Computed values

At the HSE06 level, TlIn2GaTe4 (I222) shows a min[E_CB2(k) − E_CB1(k)] for k near the CBM (HSE06, up to 5 eV) of 0.81 eV.

At the r2SCAN, from the optical spectrum level, C15b YMgNi4 shows a plasma frequency of the Drude term of 3.59 eV.